DFT results

r2SCAN run on amorphous In-Ga-Zn oxide (In:Ga:Zn = 3:1:1), In atom (bonded to 5 O at 2.02 to 2.24 Å), defect-free, quenched sample 7 (remark: such values missed their lab check, which had only other elements; a learned potential made the glass) finished: indium-115 quadrupolar coupling C_Q = -344 MHz, quadrupolar asymmetry parameter ηQ = 0.21
HSE06-D3(BJ)//r²SCAN+rVV10 run on amorphous SiO2 with 4.1 OH per nm², reaction O-H* + O-SnCl3* → (O)2SnCl2* + HCl (later ligand exchange; following O-H* + SnCl4 → O-SnCl3* + HCl; the grafted Sn is bonded to one O and one OH of the surface), 1.45 nm² cell (remark: r2SCAN+rVV10 missed its lab check on barriers; one patch of a glass that a learned potential made) finished: barrier height = 0.89 eV, reverse reaction barrier relative to the adsorbed product state = 0.40 eV, max(Ej − Ei) over all states i and later states j of the reaction path, including the desorbed state = 0.89 eV
HSE06 run on monoclinic HfO2 (P21/c), interstitial As, charge +3 finished: 4th shortest As–O interatomic distance = 2.43 Å, bond-stretching force constant k between As and its 4th closest O atom = -0.9 eV/Å², distance between As and its nearest Hf neighbour = 2.46 Å, bond-stretching force constant k between As and its nearest Hf neighbor = 18.1 eV/Å²
LDA run on ZnS in the NaCl (B1) structure containing 50% calcium on the metal sites, cell and ions relaxed to zero stress, single Zn₂₄Ca₂₄S₄₈ SQS cell (remark: not checked against measurements) finished: cell parameter a = 5.341 Å